DFT results

* HfTiSi2O8 (I-4m2): HSE06 (remark: doubtful: it includes the strain energy of another functional's geometry) mixing energy relative to HfSiO₄ and TiSiO₄ in the I41/amd structure 17.06 meV per atom